DFT results

When CdLiNaSe₄Si (space group Pc) is calculated with HSE06+D3, the magnetization M is 0.00 μB per atom.

We ran r2SCAN meta-GGA on Sc16AuGe11 (space group P-4) and found that its G-modulus is 46 GPa and its modulus of elasticity in tension is 116 GPa.

When As₂CdMg₂ (space group Pcca) (no spin) is calculated with r2SCAN meta-GGA, the theoretical density is 4.25 g/cc and the cohesive energy is 2.62 eV/atom.

When C₃Co₂Sc₃(110) (space group I4/mmm) (slab: large) is calculated with r2SCAN meta-GGA, the H₂O adsorption energy (r2SCAN) is -0.99 eV, the NH₃ adsorption energy (r2SCAN) is -1.00 eV and the E_ads(H₂O) − E_ads(NH₃) (r2SCAN) is 0.010 eV.

We ran r2SCAN meta-GGA on SmCu2Si2 (space group I4/mmm) and found that its formation energy is -0.65 eV/atom.

We ran r2SCAN meta-GGA on Ag₂BaGeS₃Se (space group Cm) and found that its theoretical density is 5.10 g/cc, its energy relative to competing phases is 6 meV atom⁻¹ and its cohesive energy is 3.78 eV/atom.

When CoNiPt₂ (space group P4/mmm) is calculated with r2SCAN meta-GGA, the K_0 is 226 GPa.

When GeS₄Si (space group I4̄) is calculated with an optimally tuned hybrid with spin-orbit coupling, the computed energy gap is 4.28 eV.

When Cl₆Nb₂Zr(12̄2) (space group P1̄) is calculated with r2SCAN+rVV10, the surface formation energy is 0.32 J m⁻².

When Li2Ta5Ru3Ir3Al2Sn3 (space group Imm2) is calculated with r2SCAN meta-GGA, the magnetization M is 0.00 μB per atom.

When Li3Sr2AgTe4 (space group P-3m1) is calculated with HSE06 hybrid DFT, the computed energy gap is 2.62 eV.

When CrIr₅Mn₅PdRh (space group I4mm) is calculated with r2SCAN meta-GGA, the maximum magnetic moment on an individual atom is 3.84 μ_B, the magnetization is 0.00 T, the unsigned degree of spin polarisation at E_F is 0.00 % and the energetic preference for ferromagnetism over the lowest-lying alternative ordering is -253 meV per magnetic atom.

When TaWCN (space group P-6) is calculated with r2SCAN meta-GGA, the K_0 is 328 GPa.

When NiSi₂TeZr (space group P4/nmm) is calculated with a learned potential, on a structure that the potential relaxed and DFT didn't, the MLIP-relaxed volume (no DFT relaxation) is 17.63 Å³ per atom, the E_f (MLIP energy and geometry, not DFT-relaxed) is -0.452 eV/atom and the ML-potential decomposition energy (negative if stable, structure relaxed by the potential and not by DFT) is 278 meV atom⁻¹.

We ran r2SCAN meta-GGA on In₃N₂Zr₇ (space group Cmmm) and found that its magnetization M is 0.00 μB per atom.

When scheelite-type AsO₄Y is calculated with a search for surface states (r2SCAN), the computed energy range of the band gap covered by surface states is 0.19 eV, the computed intrusion of filled surface bands into the bulk gap is 0.17 eV and the computed energy depth to which empty surface states extend into the bandgap is 0.02 eV.

We ran r2SCANh on CrO₈SiTe (space group C222₁) and found that its magnetization M is 0.00 μB per atom.

We ran r2SCAN+rVV10 on Li2MgSnSe4 (space group P212121) and found that its theoretical density is 3.76 g/cc, its energy relative to competing phases is 43 meV atom⁻¹ and its cohesive energy is 3.46 eV/atom. In the lab, Li2MgSnSe4 (orthorhombic) shows a density of 3.867 g/cm³ (calculated from X-ray cell).

We ran r2SCAN+rVV10 on Cl₁₀La₁₂O₂₅W₄(100) (space group P1) and found that its surface formation energy is 0.65 J m⁻².

We ran r2SCAN meta-GGA on Br₄Li₂Sr(001) (space group P4₁22) and found that its surface formation energy is 0.21 J m⁻².

When BaO₃Ru (space group Pn3̄) is calculated with r2SCAN meta-GGA, the G-modulus is 60 GPa and the modulus of elasticity in tension is 157 GPa.

When the (201) surface of Ni3CuZn4 (space group P4/mmm) is calculated with RPBE (remark: on (201), nearest to Ni), the E_a(H₂(g) dissociative adsorption, RPBE) is 0.19 eV and the RPBE energy of H₂ fragments coadsorbed on neighboring sites is -0.72 eV.

When a neutral N vacancy in InGaN2 (space group I-42d) is calculated with r2SCAN meta-GGA, the change in net spin moment caused by a single vacancy is 0.00 μ_B.

When KMo₇S₁₈Ti₂ (space group P6̄m2) is calculated with r2SCAN meta-GGA, the theoretical density is 3.34 g/cc, the energy relative to competing phases is 79 meV atom⁻¹, the cohesive energy is 4.74 eV/atom and the total DOS at the Fermi energy is 0.37 per eV per atom.